r2SCAN+rVV10 predicts that the (201) surface of NO2F (space group Cmc21) has a surface energy γ of 0.1 J m-2.
r2SCAN gives F₄Ga₂O(101) (space group P1̄, triclinic) a surface energy γ of 0.8 J m-2.
r2SCAN+rVV10 predicts that BiHfRh(101̄2) (space group P6₃mc, hexagonal) has a surface energy γ of 1.0 J m-2.
r2SCAN predicts that Hf₂Pt₆Ta(110) (space group Cmcm, orthorhombic) has a surface energy γ of 1.8 J m-2.
r2SCAN+rVV10 gives Bi₂Pb₁₂Se₁₅(130) (space group I4/m, tetragonal) a surface energy γ of 0.3 J m-2.
r2SCAN predicts that CGaTa₂ MAX phase(101̄1) has a surface energy γ of 2.3 J m-2.
r2SCAN gives the (100) surface of ZnBe2O3 (space group Imm2) a surface energy γ of 1.2 J m-2.
r2SCAN gives CrO₂₄P₆Ti₃(101̄4) (space group R3, rhombohedral) (no spin) (remark: may be polar) a surface energy γ of 1.0 J m-2.
r2SCAN gives Mo₂V₃W₆(110) (space group C2/m, monoclinic) a surface energy γ of 3.5 J m-2.
r2SCAN+rVV10 gives LiS₇Zr₄(0001) (space group R3m, rhombohedral) a surface energy γ of 0.2 J m-2.
r2SCAN+rVV10 predicts that Bi₂Sb₂Te₃(0001) (space group R3̄m, rhombohedral) has a surface energy γ of 0.2 J m-2.
r2SCAN predicts that Ag₂AlInTe₄(011) (space group P222₁, orthorhombic) has a surface energy γ of 0.3 J m-2.
r2SCAN+rVV10 gives GeMg₈Sb(113) (space group P4mm, tetragonal) a surface energy γ of 0.7 J m-2.
r2SCAN+rVV10 gives Be₄Se₃Te(211) (space group P4̄3m, cubic) a surface energy γ of 0.9 J m-2.
r2SCAN predicts that the (001) surface plane of löllingite (iron diarsenide) (no spin) has a surface energy γ of 1.6 J m-2.
r2SCAN+D4 gives HfPt₄S₆(100) (space group C2/m, monoclinic) a surface energy γ of 0.7 J m-2.
r2SCAN gives Al₃Mg(102) (space group P4/mmm, tetragonal) a surface energy γ of 0.8 J m-2.
r2SCAN+rVV10 gives BeHgSe₅Zn₃(31̄0) (space group P1, triclinic) a surface energy γ of 0.5 J m-2.
r2SCAN gives dilithium tetraborate(110) (space group I4₁cd, tetragonal) a surface energy γ of 1.3 J m-2.
r2SCAN predicts that manganese(IV) oxide(100) (space group Pbcn, orthorhombic) has a surface energy γ of 1.5 J m-2.
r2SCAN gives the (301) surface of MgP2 (space group Pna21) (remark: may be polar) a surface energy γ of 0.7 J m-2.
r2SCAN+rVV10 gives I₅Nb₃Te₃Ti(111̄) (space group Cm, monoclinic) a surface energy γ of 0.3 J m-2.
r2SCAN gives the (210) surface of CuBe (space group P213) a surface energy γ of 1.9 J m-2.
r2SCAN+rVV10 gives the (011̄2) surface plane of cesium hexafluorotantalate(V) (space group R3̄, rhombohedral) a surface energy γ of 0.2 J m-2.